Computed values

According to r2SCAN, Sr6RhAu2 [P2_1/c, #14] has a D(E_F) with spin-orbit interaction of 0.57 per eV per atom.
At the r2SCAN level, W2Ga5 [P4/mbm, #127] shows a D(E_F) with spin-orbit interaction of 0.42 per eV per atom.